| formula | space group | method | remark | result |
|---|---|---|---|---|
| MnGa2Al6 | P-62m | GGA-PBEsol | - | bulk modulus 92 GPa |
| YbMn2Ge2 | I4/mmm | r2SCAN meta-GGA | not the ground state; doubtful | formation energy -0.54 eV per atom |